First-principles data

Sn4SbP2 (space group R-3m), Bi_Sn defect (6-fold site), 1 in 16 / DFT-PBEsol / substitution energy: 0.19 eV
Cr3Ir (space group Pm-3n), Pb substituting for Ir, 1 in 8 / r2SCAN+rVV10+SOC / substitution energy: 2.87 eV
orthorhombic tungsten diphosphide, Cu_W defect, 1 in 12 / DFT-PBEsol / substitution energy: 2.62 eV
La4Ir3Ga (space group Pmm2), Fe_Ir defect (site 2 of 3), 1 in 12 / DFT-PBEsol / substitution energy: 1.78 eV